DFT results

Task: estimate the r2SCAN+rVV10 result for Ba4Bi3HgO12 [P4/m].
Answer: calculated density 8.19 g/cc, energy relative to competing phases -28 meV/atom and E_coh 4.52 eV atom⁻¹

Q: What does PBEsol give for tetragonal CaLa3In2 [P4/mmm]?
A: The formation energy is -0.33 eV atom⁻¹.

Task: estimate the r²SCAN result for rhombohedral Al7O3N5 [R3m].
Answer: shear modulus 122 GPa and Young's modulus 308 GPa

Task: estimate the r²SCAN result for hexagonal V4Au5N3 [P-6m2].
Answer: maximum local moment m_max 1.21 μ_B and energy by which FM order is favored over the best competing order -31.3 meV per magnetic atom

Q: What does r²SCAN give for orthorhombic KH [Cmcm]?
A: The calculated density is 1.59 g/cc, the energy relative to competing phases is 48 meV/atom and the E_coh is 1.84 eV atom⁻¹.
As measured, KH (Fm-3m) has a density of 1.4 g/cm³ and a cohesive energy of 1.89 eV per atom.

Q: What does r2SCAN+rVV10 give for orthorhombic In3GaN4 [Pmn2_1]?
A: The average volume per atom is 14.3 Å³ per atom.

Q: What does r²SCAN give for the (103) face of monoclinic Ac2Ge2O7 [P2_1/c]?
A: The γ_surf is 0.90 J/m2.

Task: estimate the r²SCAN result for the (210) face of rutile PtO2 [P4_2/mnm].
Answer: electron work function 6.69 eV